First-principles data

InGaZnO$_4$ in a low-density amorphous state at 5.24 g/cm³, In atom (bonded to 5 O; 3.80 Å from the defect) at an O vacancy (charge +2; the missing O was bonded to 2 In and 2 Zn; nearest metals In at 2.4 Å, Zn at 2.4 Å, Zn at 2.5 Å, In at 2.7 Å and Ga at 3.4 Å) by HSE06 on r2SCAN geometries (remark: such values missed their lab check, which had only other elements; a learned potential made the glass) → ¹¹⁵In quadrupolar coupling constant C_Q 118 MHz